First-principles data

When Ba2AuIn (space group P4/mmm, #123) is calculated with r²SCAN, the calculated band gap Eg is 0.0 eV.
When V2SiO4 (space group Fd-3m, #227) is calculated with GW (G₀W₀@r²SCAN), the calculated band gap Eg is 2.4 eV.